r2SCAN predicts that beryllium-doped wurtzite ZnO (25% of cation sites) (film orientation (0001), 0% biaxial strain, Zn36Be12O48 simulation cell, one quasi-random structure) (remark: the same calculation in r2SCAN+rVV10 missed its lab check) has a basal-plane high-frequency permittivity ε_∞,11, 3 ∥ c of 3.85 and an out-of-plane optical dielectric constant (parallel to c) of 3.92.